| crystal | space group | case | functional | remark | result |
|---|---|---|---|---|---|
| orthorhombic YB2C | Pbam, orthorhombic | S substitutional on B (next to 1 B and 2 C), 1-in-16 replacement | BEEF-vdW | - | density of states N(E) averaged over approximately EF ± 0.4 eV 0.223 states/eV per atom |
| BaAl4O7 | P63/m | - | DFT-PBEsol | - | conduction-band effective mass 0.43 m₀ |
| tetragonal Ti4Co5Ag | P4/mmm, tetragonal | (110)-oriented surface, film thickness 8.4 Å | DFT-PBEsol | - | WF 4.37 eV |
| Sc2HfNiCu2Al3 | Cm | neutral Ni-on-Cu antisite, 27-atom cell, from the pure elements | BEEF-vdW | doubtful: it includes the strain energy of another functional's geometry | formation energy E_f -0.74 eV |
| Cd8Zn2SeS7Te2 | C2 | - | SevenNet-0 (machine-learned potential) | - | ΔEf -0.61 eV per atom |
| LaPtI | P-3m1 | sheet, 1 layer | mBEEF | - | E_vac − E_CBM 4.20 eV |
| Cs2SnCl4I2 | I4/mmm | - | PET-OMAD-S (machine-learned potential) | - | B0 10 GPa |
| cubic CmCd3O4 | Pm-3m, cubic | - | HSEsol | - | net magnetization 0.88 μB/atom |
| tetragonal MgY2CoC | P4/mmm, tetragonal | - | PET-OMat-S (machine-learned potential) | - | shear modulus (VRH average) 46.62 GPa; modulus of elasticity (Hill average) 119.3 GPa; C11 178.2 GPa; C12 19.83 GPa; C13 45.18 GPa; C33 255.9 GPa |
| triclinic FePdNi3 | P-1, triclinic | (100)-oriented surface, film thickness 8.2 Å | DFT-r2SCAN | - | surface energy 2.19 J m⁻² |
| Ti2CrRh | P4/mmm | - | PET-OMat-S (machine-learned potential) | - | cell volume per atom 14.3 Å³ per atom |
| tetragonal Ca2Ni3P4 | P-4m2, tetragonal | neutral Ca monovacancy, 36-atom host supercell | r²SCAN+rVV10 | - | density of states N(E) averaged over approximately EF ± 0.4 eV 0.527 states/eV per atom |